Calculated properties

r²SCAN+rVV10 run on Cl6K3Lu (R-3) finished: band center ε_3p − E_VBM of occupied Cl states = -0.88 eV
HSE06 run on AuLa3Se7Si (P6_3) finished: calculated smallest valence-to-conduction band separation at the same k-point = 2.42 eV, calculated E_g (with SOC) = 2.11 eV, calculated lowest direct energy gap with spin–orbit effects = 2.38 eV
r2SCAN run on RbK2Rh3F12 (R-3m) finished: hole effective mass in the ab plane = 11 mₑ, effective mass of holes in the c direction = 31 mₑ
r²SCAN shifted to the HSE06 gap run on Tb3InS6 (Pnnm) (remark: 4f levels left out) finished: calculated E_onset − E_g = 0.62 eV, absorption threshold for vertical transitions at α = 10 μm⁻¹ = 3.38 eV, direct-transition absorption coefficient α(589 nm) = 0.22 per μm, ideal PCE at 0.5 μm absorber thickness (direct transitions only) = 13.2 %
r²SCAN+rVV10 shifted to the HSE06 gap run on K2NdP2S7 (P21/c) (remark: 4f levels left out) finished: absorption threshold for vertical transitions at α = 1 μm⁻¹ = 3.66 eV, calculated E_onset − E_g = 0.36 eV, absorption threshold for vertical transitions at α = 10 μm⁻¹ = 4.16 eV, direct-transition absorption coefficient α(589 nm) = 0.00 per μm, ideal PCE at 0.5 μm absorber thickness (direct transitions only) = 1.1 %
r²SCAN+U run on CaF5Mo (P2_1/c) finished: calculated a_V (lowest direct gap) = -1.93 eV, normalized volume derivative of the magnetic moment, (V/M)(dM/dV) = 0.01, bulk modulus −V(∂P/∂V) = 36.0 GPa
r2SCAN run on Au3Cu4Zn4 (Immm) finished: Cu 3d partial density of states at the Fermi level per eV per Cu atom = 0.075, Au 5d partial density of states at the Fermi level per eV per Au atom = 0.064, Zn 3d partial density of states at the Fermi level per eV per Zn atom = 0.007
r2SCAN run on Si4TiZr (Amm2) finished: ε″ (interband, 0.5 eV) = 65, ε″ (interband, 0.75 eV) = 37, ε″ (interband, 1 eV) = 29, ε″ (interband, 1.25 eV) = 24, ε″ (interband, 1.5 eV) = 23, ε″ (interband, 2 eV) = 23